{"formula": "YIn11N12 (yttrium indium nitride)", "sg": "No. 36", "xc": "r2SCAN+rVV10", "density [g/cm³]": 6.72, "energy above competing phases [meV/atom]": 26, "cohesive energy [eV/atom]": 4.07}
{"formula": "Ni2(TeO3)F2", "sg": "No. 62", "xc": "r2SCAN+U", "density [g/cm³]": 5.69, "energy above competing phases [meV/atom]": -21}
{"formula": "orthorhombic CsPbCl3", "sg": "No. 62", "xc": "r2SCAN+rVV10", "density [g/cm³]": 4.29, "energy above competing phases [meV/atom]": 10, "cohesive energy [eV/atom]": 3.39, "observed": "density = 4.24 g/cm³ (orthorhombic, 298 K)"}
{"formula": "KAuBiBr (potassium gold bismuth bromide)", "sg": "No. 164", "xc": "r²SCAN", "density [g/cm³]": 5.13, "energy above competing phases [meV/atom]": 306, "cohesive energy [eV/atom]": 2.65, "states at Fermi level [per eV per atom]": 0.01}
{"formula": "LiNdO2 (lithium neodymium oxide)", "sg": "No. 14", "xc": "r²SCAN", "density [g/cm³]": 6.15, "energy above competing phases [meV/atom]": -9}
{"formula": "CaSiTeO6", "sg": "No. 149", "xc": "r²SCAN", "density [g/cm³]": 4.55, "energy above competing phases [meV/atom]": 10, "cohesive energy [eV/atom]": 5.20}
{"formula": "ThS", "sg": "P63/mmc", "xc": "r²SCAN", "density [g/cm³]": 9.19, "energy above competing phases [meV/atom]": 166, "cohesive energy [eV/atom]": 6.32, "states at Fermi level [per eV per atom]": 0.74, "observed": "ThS (Fm-3m): cohesive energy = 6.55 eV per atom (heat of atomization); ThS (cubic, Fm-3m): density = 9.56 g/cm³"}
{"formula": "BeTaN2 (beryllium tantalum nitride)", "sg": "No. 186", "xc": "r²SCAN", "density [g/cm³]": 9.53, "energy above competing phases [meV/atom]": 165, "cohesive energy [eV/atom]": 6.44, "states at Fermi level [per eV per atom]": 0.44}
{"formula": "Mg4Ag3AuSb4 (magnesium silver gold antimonide)", "sg": "No. 120", "xc": "r²SCAN", "density [g/cm³]": 6.83, "energy above competing phases [meV/atom]": 41, "cohesive energy [eV/atom]": 2.72}
{"formula": "Mg2MoO4 (magnesium molybdenum oxide)", "sg": "No. 227", "xc": "r²SCAN", "density [g/cm³]": 4.48, "energy above competing phases [meV/atom]": 199, "cohesive energy [eV/atom]": 5.36}
{"formula": "intermetallic Fe2CoNi", "sg": "No. 123", "xc": "r²SCAN", "density [g/cm³]": 8.31, "energy above competing phases [meV/atom]": 75, "cohesive energy [eV/atom]": 4.77, "states at Fermi level [per eV per atom]": 1.07}
{"formula": "BaO3 (barium oxide)", "sg": "No. 41", "xc": "r²SCAN", "density [g/cm³]": 4.59, "energy above competing phases [meV/atom]": 103, "cohesive energy [eV/atom]": 4.11}
{"formula": "MgPtGe", "sg": "F-43m", "xc": "r²SCAN", "density [g/cm³]": 8.81, "energy above competing phases [meV/atom]": 31, "cohesive energy [eV/atom]": 4.37, "states at Fermi level [per eV per atom]": 0.43}
{"formula": "Ca2Tm2Cu5O10 (calcium thulium copper oxide)", "sg": "No. 14", "xc": "r2SCAN+U", "density [g/cm³]": 6.55, "energy above competing phases [meV/atom]": 42}
{"formula": "wurtzite FeN", "sg": "No. 186", "xc": "GGA-PBEsol", "density [g/cm³]": 6.33, "energy above competing phases [meV/atom]": 117, "states at Fermi level [per eV per atom]": 0.58}
{"formula": "TiGeSi", "sg": "Fdd2", "xc": "r²SCAN", "density [g/cm³]": 5.53, "energy above competing phases [meV/atom]": 97, "cohesive energy [eV/atom]": 4.84, "states at Fermi level [per eV per atom]": 0.36}
{"formula": "Ra2CuO3 (radium copper oxide)", "sg": "No. 63", "xc": "r2SCAN+U", "density [g/cm³]": 8.50, "energy above competing phases [meV/atom]": 73}
{"formula": "ScAl3O6 (scandium aluminum oxide)", "sg": "No. 60", "xc": "r²SCAN", "density [g/cm³]": 3.36, "energy above competing phases [meV/atom]": 83, "cohesive energy [eV/atom]": 6.55}
{"formula": "Zr2FeNiSb2 (zirconium iron nickel antimonide)", "sg": "No. 122", "xc": "r²SCAN", "density [g/cm³]": 7.95, "cohesive energy [eV/atom]": 4.98}
{"formula": "ZrTeSe", "sg": "P3m1", "xc": "r2SCAN+D4", "density [g/cm³]": 5.71, "energy above competing phases [meV/atom]": 2, "states at Fermi level [per eV per atom]": 0.04}
{"formula": "WNiB (tungsten nickel boride)", "sg": "No. 63", "xc": "GGA-PBEsol", "density [g/cm³]": 13.59, "energy above competing phases [meV/atom]": 99, "states at Fermi level [per eV per atom]": 0.51}
{"formula": "ordered Sc0.5Ga0.5N", "sg": "No. 33", "xc": "r²SCAN", "density [g/cm³]": 4.64, "energy above competing phases [meV/atom]": 188, "cohesive energy [eV/atom]": 5.34}
{"formula": "Y4ON3", "sg": "C2/m", "xc": "r²SCAN", "density [g/cm³]": 5.96, "cohesive energy [eV/atom]": 6.53, "states at Fermi level [per eV per atom]": 0.158}
{"formula": "NaCuAl2Te4", "sg": "C2", "xc": "r2SCAN+rVV10", "density [g/cm³]": 4.52, "energy above competing phases [meV/atom]": 40, "cohesive energy [eV/atom]": 3.41}